First-principles data

DFT-r2SCAN predicts that Ag₂Cr₃TaS₈ in R3̄m, rhombohedral has a hole mass (in the ab plane) of 0.75 m_e and a hole mass (along c) of 0.26 m_e.
DFT-r2SCAN predicts that Na₃ScRh₂O₆ in C2/m, monoclinic has a hole mass (at 2° from the normal to the bc plane) of 6.6 m_e, a hole mass (at 2° from c) of 8.2 m_e and a hole mass (along b) of 11 m_e.
r2SCAN+rVV10 gives C₇H₈Cl₃N in P2₁/c, monoclinic a hole mass (along b) of 16 m_e, a hole mass (at 8° from the normal to the ab plane) of 18 m_e and a hole mass (at 8° from a) of 26 m_e.
r2SCAN+rVV10 predicts that PbO2 in P21/m has a hole mass (at 6° from c) of 1.3 m_e, a hole mass (along b) of 6.6 m_e and a hole mass (at 6° from the normal to the bc plane) of 10 m_e.
r2SCAN+U+rVV10 predicts that Cs₃MoBr₇ in Cm, monoclinic has a hole mass (along b) of 2.0 m_e, a hole mass (at 6° from a) of 3.3 m_e and a hole mass (at 6° from the normal to the ab plane) of 11 m_e.
r2SCAN+rVV10 predicts that AgCd₂InS₄ in I4̄2m, tetragonal has a hole mass (in the ab plane) of 1.1 m_e and a hole mass (along c) of 0.67 m_e.
DFT-r2SCAN predicts that Rb₂CdHf₃O₈ in R3m, rhombohedral has a hole mass (in the ab plane) of 1.3 m_e and a hole mass (along c) of 6.6 m_e.
DFT-r2SCAN gives CaSbF₅ in C2/c, monoclinic a hole mass (along c) of 0.90 m_e, a hole mass (normal to the bc plane) of 1.4 m_e and a hole mass (along b) of 1.7 m_e.
DFT-r2SCAN gives CuSiO₃·H₂O dioptase a hole mass (in the ab plane) of 10 m_e and a hole mass (along c) of 8.7 m_e.
r2SCAN+rVV10 gives CeCdBr₆ in C2/m, monoclinic a hole mass (at 7° from [10−1]) of 1.8 m_e, a hole mass (at 7° from [101]) of 3.0 m_e and a hole mass (along b) of 3.2 m_e.
r2SCAN+U predicts that NiSbO(PO₄)₂ in Pnma, orthorhombic has a hole mass (along b) of 4.3 m_e, a hole mass (along a) of 12 m_e and a hole mass (along c) of 40 m_e.
r2SCAN+rVV10 predicts that C₂₈H₂₄N₈O₁₀Zn in P1̄, triclinic has a hole mass (at 2° from [11−1]) of 8.8 m_e and a hole mass (at 6° from [1−1−1]) of 28 m_e.
DFT-r2SCAN gives BaAgGaF6 in P312 a hole mass (in the ab plane) of 47 m_e.
DFT-r2SCAN gives CdZnS₂ in R3m, rhombohedral a hole mass (in the ab plane) of 0.61 m_e and a hole mass (along c) of 2.0 m_e.
DFT-r2SCAN gives La4Cu4O4Se3S in P4mm a hole mass (in the ab plane) of 0.69 m_e and a hole mass (along c) of 3.6 m_e.
r2SCAN+rVV10 predicts that CdZn₂Te₃ in Cc, monoclinic has a hole mass (at 13° from the normal to the ab plane) of 0.48 m_e, a hole mass (at 13° from a) of 0.54 m_e and a hole mass (along b) of 0.62 m_e.
r2SCAN+rVV10 predicts that Li3YBr6 in C2/c has a hole mass (at 2° from the normal to the ab plane) of 1.0 m_e, a hole mass (at 2° from a) of 3.8 m_e and a hole mass (along b) of 4.1 m_e.
r2SCAN+U predicts that Li₅WO₅ in C2/m, monoclinic has a hole mass (along b) of 1.9 m_e and a hole mass (along [10−1]) of 28 m_e.
r2SCAN+rVV10 gives C₂₁H₁₃CdNO₄ in P1̄, triclinic a hole mass (at 18° from [1−1−1]) of 4.0 m_e, a hole mass (at 10° from [111]) of 7.4 m_e and a hole mass (at 12° from [01−1]) of 35 m_e.
DFT-r2SCAN gives K(O₂)₄ in P1, triclinic a hole mass (at 14° from b) of 5.6 m_e and a hole mass (at 8° from c) of 21 m_e.
r2SCAN+rVV10 gives OsBr₃Cl in Cc, monoclinic a hole mass (at 2° from c) of 2.4 m_e, a hole mass (along b) of 6.2 m_e and a hole mass (at 2° from the normal to the bc plane) of 23 m_e.
DFT-r2SCAN predicts that CuGeF₆ in P1̄, triclinic has a hole mass (at 22° from the normal to the ab plane) of 8.2 m_e and a hole mass (at 4° from a) of 36 m_e.
r2SCAN+rVV10 predicts that CaLaAgTe₃ in P2₁/m, monoclinic has a hole mass (along b) of 0.39 m_e, a hole mass (at 5° from the normal to the bc plane) of 0.76 m_e and a hole mass (at 5° from c) of 1.2 m_e.
DFT-r2SCAN predicts that Li₂ScGaCl₆ in R3, rhombohedral has a hole mass (in the ab plane) of 3.8 m_e and a hole mass (along c) of 6.5 m_e.
DFT-r2SCAN gives Na4ScSbO6 in C2 a hole mass (at 5° from a) of 4.5 m_e, a hole mass (at 5° from the normal to the ab plane) of 7.1 m_e and a hole mass (along b) of 11 m_e.
DFT-r2SCAN predicts that NbOF₃ in P2₁2₁2₁, orthorhombic has a hole mass (along b) of 0.94 m_e, a hole mass (along c) of 14 m_e and a hole mass (along a) of 48 m_e.
DFT-r2SCAN predicts that CdNpVO₆ in C2/c, monoclinic has a hole mass (along a) of 27 m_e.
r2SCAN+rVV10 predicts that C₁₅H₁₆BrNO₅ in P1̄, triclinic has a hole mass (at 16° from [1−10]) of 14 m_e and a hole mass (at 19° from [111]) of 47 m_e.
DFT-r2SCAN gives Ag₂MgZr₂F₁₄ in C2/m, monoclinic a hole mass (along b) of 1.8 m_e and a hole mass (at 5° from a) of 27 m_e.
DFT-r2SCAN predicts that TlSrF₃ in R3c, rhombohedral has a hole mass (in the ab plane) of 7.9 m_e and a hole mass (along c) of 2.4 m_e.
DFT-r2SCAN gives Nb₃Sb(PO₄)₆ in R3, rhombohedral a hole mass (in the ab plane) of 9.5 m_e and a hole mass (along c) of 10 m_e.
DFT-r2SCAN predicts that CaHAsO₄ in P2/c, monoclinic has a hole mass (at 12° from [101]) of 1.2 m_e and a hole mass (at 5° from [10−1]) of 7.0 m_e.